Calculated properties

O substituting for N at the 180° domain wall on (10-10) in wurtzite AlN, zigzag wall with the IDB* structure, biaxial strain ⊥ c = +4%, q = +1, wall area 94 Å²/defect by r2SCAN+rVV10 -> shortest O bond length at the most stable site at the domain wall 1.98 Å, O Bader charge at the energetically favoured wall site -1.79 e, shortest O bond length in the preferred domain 1.95 Å, Bader charge on O in the energetically favoured domain -1.79 e